First-principles data

compound, symmetry, theory, result
NaZnAs (sodium zinc arsenide), "P4/nmm, tetragonal", HSE06, theoretical band-gap energy 1.3 eV
Rb2LiNdH5 (rubidium lithium neodymium hydride), "P4/nmm, tetragonal", PBE, volumetric mass density 3.43 g/cc; formation energy with respect to competing phases 23 meV per atom; density of states at the Fermi energy 0.11 per eV per atom